Simulation summary

| formula | system | theory | remark | result |
|---|---|---|---|---|
| clean molybdenum (110) surface | dicarbonyl(methylcyclopentadienyl)(nitrosyl)molybdenum adsorbed on a full inhibitor layer of acetic acid (bound by AcOH → C2H3O* + O* + ½ H2; 3.9 per nm²), 1.54 nm² of surface per supercell | r²SCAN+rVV10 | - | shortest H–O distance between the molecule and an inhibitor (H in the molecule, O in the inhibitor) 2.39 angstrom; z(Mo, precursor) − z(top heavy atom, undisturbed layer) 1.9 angstrom; sum of the Bader net atomic charges over the adsorbed molecule -0.01 e |
| amorphous SiO2 with 4.1 OH per nm² | bis(cyclopentadienyl)dimethylhafnium adsorbed on a full inhibitor layer of trimethoxy(propyl)silane (bound by Si(nPr)(OMe)3 + H* → SiC5H13O2* + CH4O; 2.8 per nm²), less one molecule per cell,, 1.45 nm² cell | r²SCAN+rVV10 | one patch of a glass that a learned potential made; the slab has a lower form | shortest H–O distance between the molecule and an inhibitor (H in the molecule, O in the inhibitor) 2.39 angstrom; z(Hf, precursor) − z(top heavy atom, undisturbed layer) 0.9 angstrom; sum of the Bader net atomic charges over the adsorbed molecule 0.01 e |